Task: estimate the r2SCAN+rVV10 and r2SCAN result for 4H-cadmium dibromide.
Answer: largest longitudinal e 0.02 C/m², largest longitudinal d 1.3 pC/N, largest shear d 3.4 pC/N, size of hydrostatic d 0.1 pC/N, largest longitudinal g 20.9 mV m/N and largest thickness coupling k2 0.0 %

Task: estimate the r²SCAN result for Ta$_{4}$CoP [P4/mcc, #124].
Answer: mean phonon frequency (Ta) 131 cm-1, mean phonon frequency (Co) 248 cm-1 and mean phonon frequency (P) 317 cm-1

Q: What does r²SCAN give for Ca$_{2}$LaSbO$_{6}$ [Pc, #7]?
A: The elastic constant (C11) is 224 GPa, the elastic constant (C12) is 109 GPa, the elastic constant (C13) is 85.6 GPa, the elastic constant (C22) is 229 GPa, the elastic constant (C23) is 81.1 GPa and the elastic constant (C33) is 215 GPa.

Q: What does HSE06+SOC give for holes in the valence band of Ag$_{2}$ZnSiS$_{4}$ [Pmn2$_{1}$, #31]?
A: The highest power factor over relaxation time (300 K) is 9.6 ×10¹⁰ W/(m K² s), the highest power factor over relaxation time (600 K) is 24 ×10¹⁰ W/(m K² s) and the highest power factor over relaxation time (900 K) is 33 ×10¹⁰ W/(m K² s).